{"compound": "Y2ZrN3", "space_group": "P-3m1", "system": "(10-10) surface, 5.8 Å film", "method": "HSE", "remark": "doubtful: it includes the strain energy of another functional's geometry", "γ_surf [J/m²]": 2.24}
{"compound": "MgZn2", "space_group": "C2/c", "system": "(001) surface, 9.7 Å film", "method": "GGA-PBEsol", "γ_surf [J/m²]": 0.57}
{"compound": "Sr2Ag", "space_group": "Pnma, no. 62", "system": "(100) surface, 8.8 Å film", "method": "r²SCAN", "γ_surf [J/m²]": 0.46}
{"compound": "CaRu2As2", "space_group": "I4/mmm", "system": "(100) surface, 6.2 Å film", "method": "r²SCAN", "γ_surf [J/m²]": 1.57}
{"compound": "TaAu5", "space_group": "P4/mmm, no. 123", "system": "(110) surface, 4.1 Å film", "method": "r2SCAN+SOC", "remark": "doubtful: it includes the strain energy of another functional's geometry", "γ_surf [J/m²]": 1.41}
{"compound": "HfGaAl", "space_group": "P4/nmm, no. 129", "system": "(001) surface, 7.0 Å film", "method": "r2SCAN+D3(BJ)-ATM", "γ_surf [J/m²]": 1.89}
{"compound": "Y4ScCu5", "space_group": "P4/mmm, no. 123", "system": "(101) surface, 13.3 Å film", "method": "HSE", "remark": "doubtful: it includes the strain energy of another functional's geometry", "γ_surf [J/m²]": 1.42}
{"compound": "K2OsBr6", "space_group": "C2/m, no. 12", "system": "(001) surface, 5.9 Å film", "method": "HSE", "γ_surf [J/m²]": 0.05}
{"compound": "Pt2Cu", "space_group": "Pnma, no. 62", "system": "(100) surface, 7.6 Å film", "method": "HSE", "remark": "doubtful: it includes the strain energy of another functional's geometry", "γ_surf [J/m²]": 1.98}
{"compound": "SrVCoP2", "space_group": "I-4m2, no. 119", "system": "(100) surface, 7.6 Å film", "method": "WC", "remark": "doubtful: it includes the strain energy of another functional's geometry", "γ_surf [J/m²]": 1.63}
{"compound": "PtNi2Cu3", "space_group": "Cm, no. 8", "system": "(010) surface, 7.8 Å film", "method": "HSE03", "remark": "doubtful: it includes the strain energy of another functional's geometry", "γ_surf [J/m²]": 1.02}
{"compound": "KTlCl2", "space_group": "R3m, no. 160", "system": "(11-20) surface, 8.7 Å film", "method": "r2SCAN+SOC", "remark": "doubtful: it includes the strain energy of another functional's geometry", "γ_surf [J/m²]": 0.19}
{"compound": "CoRuP2", "space_group": "P21/m, no. 11", "system": "(001) surface, 11.5 Å film", "method": "optPBE-vdW", "remark": "doubtful: it includes the strain energy of another functional's geometry", "γ_surf [J/m²]": 1.66}
{"compound": "SrCaTi2O6", "space_group": "I-42m, no. 121", "system": "(100) surface, 5.4 Å film", "method": "rigid-ion Morse (force field)", "γ_surf [J/m²]": 1.34}
{"compound": "YNi4Sb2", "space_group": "P42/mnm", "system": "(100) surface, 7.4 Å film", "method": "GGA-PBEsol", "γ_surf [J/m²]": 1.48}
{"compound": "PdS", "space_group": "P63/mmc, no. 194", "system": "(11-20) surface, 9.0 Å film", "method": "BLYP", "remark": "doubtful: it includes the strain energy of another functional's geometry", "γ_surf [J/m²]": 0.20}